At the DFT (PBEsol) level, BaSi$_6$N$_8$ (Imm2) shows a calculated minimum direct band gap of 3.579 eV.

According to WC, a two-dimensional structure of InSbSeTe$_2$ (ε$_{biax}$ = +6% in plane) has a harmonic mean of the directional hole effective masses of 0.605 mₑ, a strain-induced change in total energy of 48.31 meV atom⁻¹ and an average in-plane stress σ$_{2D}$ (+ tensile, − compressive) of 3.787 N/m.

According to r2SCAN meta-GGA, BaSeS (Cc) has a CBM effective mass of 0.35 mₑ.

According to DFT (PBE), CoCu (C2/m) has a magnetization M of 0.79 μB per atom.

At the PBE+D3(BJ) level, monoclinic CsHSO4 (biaxial ε∥ = -0.5%, (100) plane) shows a CBM effective mass of 0.48 mₑ.

According to DFT-LDA, Sc$_6$InN$_7$ (Immm) has a formation energy from the elements of -1.97 eV per atom.

At the DFT-LDA level, ordered Ta$_{0.5}$Nb$_{0.5}$Si$_{0.5}$Ge$_{0.5}$ (Pmm2) shows a calculated electronic band gap of 0.00 eV.

According to DFT (PBEsol), ordered Ni$_3$Ga$_{0.5}$Al$_{0.5}$ (P4/mmm) (under 1.5 GPa) has a unit-cell edge length a of 3.515 Å, a unit-cell parameter c of 7.034 Å, a crystal density of 8.577 g/cm3, a mean nearest-neighbor separation of 2.484 Å, a shortest bond length from Ni to its first coordination sphere of 2.484 Å and a maximum first-shell Ni–neighbour separation r$_{max}$ of 2.489 Å.

At the rev-vdW-DF2 level, NiO (P4/mmm) (using the SnO cell parameters) shows a DOS near E$_F$ (about ±0.4 eV) of 0.893 states/eV per atom, a spin polarisation near the Fermi level of -44.79 % and a largest single-site spin moment (m$_{max}$) of 0.912 μ_B. As measured, unstrained NiO (Fm-3m) has an ordered moment of 1.77 μB (for Ni).

According to DFT (PBEsol), MgPbHfTiO6 (Amm2) (at 6 GPa) has a calculated electronic band gap of 1.76 eV.

At the DFT-LDA level, GaAlAsSb (P3m1) (-0.8% biaxial strain in the (0001) plane) shows a calculated electronic band gap of 0.39 eV.

At the PBE+D3(BJ) level, ordered MoS$_{1.75}$Se$_{0.25}$ (P3m1) (under 2 GPa) shows a CBM effective mass of 0.58 mₑ.